Calculated properties

Formula & Case & Functional & Remark & Calculated change in the band gap on doping (between the host-like band edges) [eV] \\
\hline
C-substituted GaAlAs2 (P-4m2, 12.5% of the Al sublattice, dopant concentration 1.4×10²¹ cm⁻³) & ordered alloy, periodic array of neutral dopants, at the undoped r2SCAN lattice, no spin-orbit coupling & TASK on r²SCAN geometries & not checked against measurements & -0.148 \\
rutile GeO2 (P42/mnm) with H/(H+O) = 2.08% (1.5×10²¹ cm⁻³) & periodic array of neutral dopants, at the undoped r2SCAN lattice, no spin-orbit coupling & HSE06 on r²SCAN geometries & this method missed its lab check & 0.184 \\
Nb_Zn-doped MgZnO2 (Pmc21) at 6.25% site fraction, 1.3×10²¹ Nb/cm³ & ordered alloy, periodic array of neutral dopants, at the undoped r2SCAN lattice, no spin-orbit coupling & r2SCAN meta-GGA & the same calculation in HSE06 missed its lab check & 0.028 \\
Se-substituted BAs (F-43m, As-site dopant fraction 6.25%, dopant concentration 2.3×10²¹ cm⁻³) & periodic array of neutral dopants, at the undoped r2SCAN lattice, no spin-orbit coupling & LAK on r²SCAN geometries & the same calculation in HSE06 missed its lab check & -0.023 \\
Zn2SnO4 (P4122) with Zr on 25% of the Sn sites (3.1×10²¹ cm⁻³) & periodic array of neutral dopants, at the undoped r2SCAN lattice, no spin-orbit coupling & HSE06 on r²SCAN geometries & this method missed its lab check & 0.329 \\
Zn2SnO4 (P4122), with 12.5% of Zn replaced by Sb (3.1 × 10^21 cm^-3) & periodic array of neutral dopants, site beside 4 O, at the undoped r2SCAN lattice, site symmetry 2, no spin-orbit coupling & TASK on r²SCAN geometries & the same calculation in HSE06 missed its lab check & 0.582 \\